At the PBE level, Sc₅InN₆ in C2/m ((001) plane strained biaxially by +1.6%, remaining dimensions unchanged) shows a hole eff. mass (directional harmonic avg.) of 0.516 mₑ, a total energy per atom referenced to zero strain of 7.935 meV/atom and a mean biaxial stress (tension positive) of 6.724 GPa.

At the PBE level, BaCaTi₂O₆ in P6̄m2 shows a hole eff. mass (directional harmonic avg.) of 3.129 mₑ.

At the PBEsol level, Sc4Ga3N7 in Cm shows a hole eff. mass (directional harmonic avg.) of 0.451 mₑ.

According to PBEsol, InAlO₃ in C2/m (+4.5% [001] uniaxial strain, lateral dimensions fixed) (remark: doubtful) has a hole eff. mass (directional harmonic avg.) of 3.158 mₑ.

According to PBE, ZrGe₂N₄ in R3m (remark: doubtful) has a hole eff. mass (directional harmonic avg.) of 0.996 mₑ.

According to PBEsol, Li₃GaO₃ in R32 has a hole eff. mass (directional harmonic avg.) of 2.116 mₑ.

According to PBEsol, Li₆S₂HI in C2 ((001) biaxial strain, ε = -3%) (remark: doubtful) has a hole eff. mass (directional harmonic avg.) of 1.138 mₑ.

According to PBEsol, NaCuI2O6 in Pc (remark: doubtful) has a hole eff. mass (directional harmonic avg.) of 3.837 mₑ.

According to PBEsol, Ge3Si in C2/m (remark: doubtful: the gap is so narrow that the bands may be inverted) has a hole eff. mass (directional harmonic avg.) of 0.089 mₑ.

At the RPBE level, Ba2LiScO4 in P4/mmm shows a hole eff. mass (directional harmonic avg.) of 0.970 mₑ.

At the AM05 level, MgZn₃Se₂Te₂ in P3m1 ((0001) biaxial strain, ε = +0.8%) shows a hole eff. mass (directional harmonic avg.) of 0.331 mₑ, a total energy per atom referenced to zero strain of 0.966 meV/atom and a mean biaxial stress (tension positive) of 0.717 GPa.

At the PBEsol level, GeSi₅C₅Sn in R3 ((0001) biaxial strain, ε = -2%) shows a hole eff. mass (directional harmonic avg.) of 0.609 mₑ, a total energy per atom referenced to zero strain of 14.88 meV/atom and a mean biaxial stress (tension positive) of -9.626 GPa.

According to LDA, Cu3NbSe2S2 in Cmm2 (+1% biaxial strain in the (001) plane) has a hole eff. mass (directional harmonic avg.) of 0.656 mₑ.

At the revPBE level, MgCd₂ZnS₄ in P3m1 shows a hole eff. mass (directional harmonic avg.) of 0.489 mₑ.

According to revPBE, Ga₂GeSiO₇ in Cm (remark: doubtful) has a hole eff. mass (directional harmonic avg.) of 2.190 mₑ.

At the r2SCAN level, InGaAl₂O₆ in R3 (remark: doubtful) shows a hole eff. mass (directional harmonic avg.) of 1.914 mₑ.

According to r2SCAN, tetragonal Cu₂S (+0.5% strain applied along the [110] axis) (remark: doubtful) has a hole eff. mass (directional harmonic avg.) of 1.006 mₑ. Experiment gives unstrained Cu2S (phase not stated) a hole mass of 0.7 m_e (300 K).

At the mBJ level, PbMg2SeTe2 in Imm2 (remark: doubtful) shows a hole eff. mass (directional harmonic avg.) of 1.270 mₑ.

According to PBE, AlTaO4 in Pbcn (-3% biaxial strain in the (100) plane) (remark: doubtful: the k-points may have missed a band edge, or a crossing of bands) has a hole eff. mass (directional harmonic avg.) of 1.647 mₑ.

According to PBEsol, SnCdZn₂O₄ in Pm (remark: doubtful) has a hole eff. mass (directional harmonic avg.) of 1.454 mₑ.

At the PBEsol level, SiO₂ in C2/c (+1.6% strain applied along the [001] axis) (remark: doubtful) shows a hole eff. mass (directional harmonic avg.) of 2.151 mₑ.

At the PBE level, Sn₃GeO₈ in C2/m ((001) biaxial strain, ε = +2%) shows a hole eff. mass (directional harmonic avg.) of 2.058 mₑ.

According to r2SCAN, MgCdZnTe3 in P3m1 has a hole eff. mass (directional harmonic avg.) of 0.301 mₑ.

According to rev-vdW-DF2, Lu₂Ge₂O₅ in P3̄m1 has a hole eff. mass (directional harmonic avg.) of 1.820 mₑ.